Calculated properties

rhombohedral MgZn₆S₇ (space group #160), nitrogen-for-sulfur substitution (site 7 of 7), 1 out of 21 by MS-PBEl (remark: doubtful: the moment doesn't fit the electron count, so bands are partly filled on this k-mesh) => net spin magnetic moment per cell 0.652 Bohr magnetons, maximum local spin moment 0.222 Bohr magnetons
orthorhombic EuI₂ (europium(II) iodide) (space group #62), (001) slab, slab thickness = 8.2 Å by PBEsol => surface energy per unit area 0.45 J m⁻²